DFT-HSE06 gives ScInN2 (space group P4/nmm) a lowest optical phonon at the zone centre (negative if imaginary) of 119.7 cm⁻¹.